Computed values

Interstitial Al in wurtzite AlN (P63mc) (charge 0, spin 1/2, about Cs symmetry, nucleus: Al with 4 N at 1.87 to 1.91 Å, 2.83 Å from the atom with the most spin) was studied in DFT-HSE06, where its ²⁷Al CQ equals -2.33 MHz, its quadrupolar asymmetry parameter ηQ equals 0.06, its site spin magnetisation (Voronoi-cell integration) equals 0.008 electrons, its s-projected spin magnetization within the atom's PAW sphere equals 0.002 electrons, its PAW-sphere p spin population of the atom equals 0.002 electrons and its d contribution to the site's PAW-sphere spin magnetisation equals 0.001 electrons.

polar orthorhombic (Pca21) HfO2 with Ce on 6.25% of the cation sites ((111) film at +1% biaxial strain, one quasi-random Hf30Ce2O64 cell, uniform polarization reversal through the tetragonal structure) was studied in DFT-PBEsol (remark: not checked against measurements), where its transition-state energy for polarization switching, relative to the initial polar state equals 61.4 meV per formula unit, its total energy change on polarization reversal with the dopant configuration frozen equals 0.1 meV per formula unit and its spontaneous polarisation along c, taken as half the switched charge equals 49.5 μC cm⁻².

A surface In atom (bonded to 3 P, and to Br of the adsorbate; 0.2 Å below the adsorbate-free surface's top heavy atom) beside reacted HBr (split into Br (on In) and H (on P)) on bare InP(110) (coverage 0.68 per nm²) was studied in HSE06 ΔSCF on r2SCAN+rVV10 geometries (remark: its lab check passed, but had no case like this; its calibration, in a metal, may not carry over; other products may be lower), where its EB(In 3d5/2) (adsorbate-free surface E_vac = 0, calibrated to one experimental line) equals 448.86 eV.

the reaction Ti(N(CH3)2)2Cl2* → Ti(CH3NCH2)(N(CH3)2)Cl2* + H* on N/Ti-terminated TiN(100) was studied in RPBE//rev-vdW-DF2 (remark: the barrier may be too low, as DFT didn't follow the whole path), where its activation energy from the adsorbed reactant equals 1.34 eV and its apparent activation energy relative to the gas-phase reactant equals 0.70 eV.

the fcc Cu(111) / one sheet of h-BN / fcc Cu(111) junction (listed from the bottom up, strained by up to 0.3%, close-packed rows parallel, the two leads twinned, taking the sheet's zigzag rows) was studied in LAK + Landauer transport (remark: the same calculation in r2SCAN missed its lab check on sharp joins of pure metals; an idealized interface), where its resistance–area product (RA) equals 14.3 fΩ m², its 1 − T̄ (T̄ = mean electron transmission probability) equals 94.1 % and its area-normalised Landauer conductance, G/A equals 0.06578 ×10¹⁵ S/m².

the gas-phase EI fragmentation CoHCl₂ + e⁻ → [CoCl₂]⁺ + H + 2e⁻ was studied in B2GP-PLYP-D3(BJ)//ωB97X-D3(BJ) (remark: not checked against measurements; spin-contaminated), where its thermochemical threshold at 0 K equals 11.46 eV.

a two-atom system of uncharged C and Ru in free space (lowest-energy state found, classical scattering from the repulsive branch, as a function of c.m. collision energy) was studied in scalar-relativistic Hartree-Fock (remark: not checked against measurements), where its diffusion cross section at 100 eV equals 2.34 Å², its diffusion cross section at 300 eV equals 1.44 Å², its diffusion cross section at 1000 eV equals 0.688 Å² and its diffusion cross section at 3000 eV equals 0.303 Å².

the gas-phase ion-pair formation e⁻ + Zr(OMe)4(NH3) → Zr(OMe)3(NH3)⁺ + OCH3⁻ + e⁻ was studied in B2GP-PLYP-D3(BJ)//ωB97X-D3(BJ) (remark: not checked against measurements), where its thermochemical threshold at 0 K equals 7.61 eV.